Computed values

1. Zn₅Fe₈B₄ (Cmmm, No. 65): DFT (PBE) largest spin moment on one atom 1.550 μB